Computed values

With PBEsol, we obtain for Si: silicon with 1 B, 1 P and 1 H added, and 1 Si removed, in charge state +1, structure 191a16 an E_rel (start = 0) of -1.13 eV.